When AlHf2NbO8 [I-4m2] (-2.4% biaxial strain in (001), no Poisson relaxation) is calculated with DFT-LDA, the calculated smallest direct gap is 2.442 eV. We ran r2SCAN meta-GGA on HfTaNb2O8 [C2/m] and found that its lattice parameter along the a axis is 9.763 Å, its b lattice parameter is 6.092 Å, its length of lattice vector c is 4.849 Å, its mass density is 7.754 g/cc, its mean distance to the closest neighbouring atom is 2.025 Å and its lattice angle β of the conventional cell is 90.85 °. When Si5H10N2Te2 [C2/c] (at 6 GPa) is calculated with rVV10, the calculated smallest direct gap is 1.868 eV. We ran HSE06 hybrid DFT on NbSnSSe3 [Cm] (remark: doubtful: it includes the strain energy of another functional's geometry) and found that its enthalpy of formation is -0.6 eV/atom. We ran r2SCAN meta-GGA on Ba3NiRu2Ir3As6 [F222] (under biaxial strain of +1.2% in the (100) plane) and found that its density of states within about 0.4 eV of the Fermi energy is 0.559 states/eV per atom, its strain energy per atom is 3.008 meV/atom and its mean in-plane normal stress in the tension-positive convention is 1.800 GPa. When C28H26Sn2 [P-1] is calculated with SevenNet-0+D3(BJ) (machine-learned potential), the frequency of the lowest Γ-point optical mode (negative values denote imaginary frequencies) is 18.51 cm-1. We ran B3LYP on BaAgPS4 [I-4] and found that its calculated energy gap is 3.9 eV. We ran MACE-MPA-0 (machine-learned potential) on Ga4N2PAs [P3m1] and found that its volume is 17 A^3/atom.